Formula, Case, Method, Remark, Grafting density σ with the lower energy per molecule (tested at 2.25 and 4.51) [molecules/nm²]
bare monoclinic ZrO2(-111), "ordered monolayer of C6H6O (R-OH → RO* + H*, R = phenyl, H* on a surface anion)", optB88-vdW on rev-vdW-DF2 geometries, this kind of calculation missed its lab check, 2.25